DFT results

| crystal | method | calculated Eg(bottom layer) [eV] | calculated Eg(top layer) [eV] |
|---|---|---|---|
| 2D heterostructure MoSTe/WTeSe | HSE06 with r2SCAN's spin-orbit shift | 1.49 | 1.49 |